First-principles data

According to collision-limit rate theory on ωB97M-V//ωB97X-D3(BJ), the protonolysis reaction RhCl(PF₃)₂ + CH₃CH(CH₃)OH → Rh(CH₃CH(CH₃)O)(PF₃)₂ + HCl in the gas phase (remark: this method missed its lab check on rates; no saddle was found, and the real rate may be far lower) has a common logarithm of an upper bound on the high-pressure-limit reaction probability per collision at 100 °C of -12.7, a common logarithm of an upper bound on the high-pressure-limit reaction probability per collision at 200 °C of -10.5, a common logarithm of an upper bound on the high-pressure-limit reaction probability per collision at 300 °C of -9.1 and a common logarithm of an upper bound on the high-pressure-limit reaction probability per collision at 400 °C of -8.1.